## WHfS4, sheet, on the lattice of WMoS4
WC results
density of states within about 0.2 eV of the Fermi level: 0.457 states/eV per atom

## MoN4Nb2Zr [P3m1]
PBEsol results
density of states within about 0.2 eV of the Fermi level: 0.307 states/eV per atom

## tetragonal molybdenum disilicide, ε_[110] = -0.8%, uniaxial
PBEsol+SOC results
density of states within about 0.2 eV of the Fermi level: 0.090 states/eV per atom

## HfTiNb2N4 [P2/m], +1.5% biaxial strain in the (001) plane, other dimensions held
LDA results
density of states within about 0.2 eV of the Fermi level: 0.410 states/eV per atom

## Co2Au [I4/mmm]
PBE results
density of states within about 0.2 eV of the Fermi level: 0.872 states/eV per atom
mean Fermi velocity: 3.457 10⁵ m/s
spin polarisation near the Fermi level: -66.99 %
shear modulus (Hill average): 58.60 GPa
Young's modulus (Hill average): 157.4 GPa
elastic constant C11: 245.0 GPa

## HfO6RuSr2 [P4/mmm]
r2SCAN results
density of states within about 0.2 eV of the Fermi level: 0.193 states/eV per atom
largest spin moment on one atom: 1.143 μB

## Co2InSn [P4mm], at 4 GPa
r2SCAN results
density of states within about 0.2 eV of the Fermi level: 0.546 states/eV per atom
mean Fermi velocity: 3.115 10⁵ m/s
spin polarisation near the Fermi level: -66.06 %
largest spin moment on one atom: 1.378 μB

## Co4GeSi [R-3m]
PBE results
density of states within about 0.2 eV of the Fermi level: 1.383 states/eV per atom
spin polarisation near the Fermi level: -44.80 %
largest spin moment on one atom: 0.467 μB